## Cd<sub>2</sub>Sn<sub>2</sub>P<sub>3</sub>Sb (space group C2)
r²SCAN results
remark: without LO-TO splitting
highest optical phonon frequency at Γ: 328 cm^-1